DFT results

[HISS + transition-state theory with a kT/h prefactor] Si dangling bond back-bonded to two O atoms and one Si atom near the SiO2/Si0.75Ge0.25(110) interface (Si0.75Ge0.25 strained to Si), 1.4 Å into the amorphous SiO2 from interface 1, total charge 0, reaction: Si-H + NH3 → Si-NH2 + H2 (remark: one path at one site in one model; an end point may not be fully relaxed; more than one step, with one saddle converged; not checked against measurements): log10 of the zero-point-corrected reverse rate per second (at 125 °C) = 1.0, log10 of the zero-point-corrected reverse rate per second (at 400 °C) = 6.1
[RPBE + transition-state theory with a kT/h prefactor] regular Si-O bond near the interface of SiO2 on the polar faces of Al0.25Ga0.75N, 1.4 Å into the amorphous SiO2 from interface 2, the N face, (000-1), of Al0.25Ga0.75N against SiO2, total charge 0, reaction: Si-O + H2 → Si-H + H-O (remark: one path at one site in one model; the bonds that change differ from those named; the products have a lower arrangement; not checked against measurements): log10 of the zero-point-corrected reverse rate per second (at 125 °C) = -3.4, log10 of the zero-point-corrected reverse rate per second (at 400 °C) = 3.5
[r2SCAN + transition-state theory with a kT/h prefactor] V_O near the SiO2/Si0.5Ge0.5(001) interface, Si0.5Ge0.5 strained to Si, 0.9 Å into the Si0.5Ge0.5 from interface 1, total charge 0, reaction: Si-Si + HF → Si-F + H-Si (remark: one path at one site in one model; not checked against measurements): log10 of the zero-point-corrected reverse rate per second (at 125 °C) = -17.8, log10 of the zero-point-corrected reverse rate per second (at 400 °C) = -5.0
[HSE06 + transition-state theory with a kT/h prefactor] three-coordinated Si bonded to one Ge, one O and one Si near the interface of HfO2/SiO2 on Si0.5Ge0.5(001) biaxially strained to Si, 0.4 Å into the Si0.5Ge0.5 from interface 4, the lower (001) face of Si0.5Ge0.5 against SiO2, total charge 0, reaction: Si-H + H2O → Si-OH + H2 (remark: one path at one site in one model; the products have a lower arrangement; not checked against measurements): log10 of the zero-point-corrected reverse rate per second (at 125 °C) = -4.6, log10 of the zero-point-corrected reverse rate per second (at 400 °C) = 2.8